First-principles data

Ti on Si's site with added H near the interface of nitrided SiO2 on the polar faces of 4H-SiC, 3.1 Å into the 4H-SiC from interface 1, the Si face, (0001), of 4H-SiC against nitrided SiO2 by DFT-r2SCAN (remark: one site in one model; its depth differs with its charge; this method missed its lab check) -> r(Si-H) at charge -1 1.478 angstrom, harmonic Si-H stretch wavenumber, charge state -1 2233 cm⁻¹, anharmonic ν(Si-H), q = -1 2163 cm⁻¹, harmonic Si-D stretch wavenumber at charge state -1 1606 cm⁻¹, ν_anh(Si-D), charge -1 1570 cm⁻¹
HfO2/SiO2 on Si(110), Si dangling bond (backed by three Si, a centre of the Pb family) with added H near the interface, 0.6 Å into the Si from interface 4, the lower (110) face of Si against SiO2 by DFT-r2SCAN (remark: one site in one model; this method missed its lab check) -> r(Si-H) at charge 0 1.495 angstrom, harmonic Si-H stretch wavenumber, charge state 0 2146 cm⁻¹, anharmonic ν(Si-H), q = 0 2075 cm⁻¹, harmonic Si-D stretch wavenumber at charge state 0 1544 cm⁻¹, ν_anh(Si-D), charge 0 1507 cm⁻¹